When a perovskite cell of 8 SrTiO₃ units with co-substitution of 4 Sr by Ca and 4 Ti by Hf (P1, one SQS, σ_ij = 0) is calculated with r2SCAN+rVV10 (remark: not checked against measurements), the mean bond length of Sr is 2.654 Å, the shortest bond of Sr is 2.435 Å, the effective coordination number of Sr is 8.8, the largest displacement of Sr from its ideal site is 0.19 Å, the mean bond length of Ca is 2.519 Å and the shortest bond of Ca is 2.314 Å.